{"compound": "ordered Cd0.75Hg0.25Te", "space_group": "Cm", "method": "GGA-PBEsol", "computed band gap [eV]": 0.20, "experiment": "Cd0.75Hg0.25Te (alloy, F-43m): optical gap = 1.03 eV (film, electrodeposited, annealed at 300 C, optical absorption)"}
{"compound": "ordered InP0.8Sb0.2 (11-20) surface", "space_group": "R3m", "system": "thickness t = 6.4 Å", "method": "vdW-DF-cx", "ionization potential [eV]": 5.03}
{"compound": "In3Al2BN6", "space_group": "P31m", "method": "GGA-PBE", "remark": "doubtful", "static permittivity": 13.9}
{"compound": "Ni2HfTiO6", "space_group": "R3", "method": "GGA-PBEsol", "lattice constant a [Å]": 5.140, "lattice constant c [Å]": 13.59}
{"compound": "AgFeAs (001) surface", "space_group": "P4/nmm", "system": "thickness t = 6.1 Å", "method": "DFT-LDA", "remark": "doubtful", "surface energy [J/m²]": 1.00}
{"compound": "ordered Mg0.5Zn0.5Se (10-10) surface", "space_group": "P63mc", "system": "thickness t = 10.8 Å", "method": "DFT-LDA", "remark": "doubtful: it includes the strain energy of another functional's geometry", "surface energy [J/m²]": 0.64}
{"compound": "ZrSn2PtSe8", "space_group": "P2/m", "method": "LAK", "remark": "doubtful: it includes the strain energy of another functional's geometry", "energy of formation [eV per atom]": -0.60}
{"compound": "ordered Sb2S1.5Te1.5", "space_group": "P1", "method": "PBE+D3(BJ)", "lattice constant a [Å]": 4.080, "lattice constant b [Å]": 7.042, "lattice constant c [Å]": 9.930}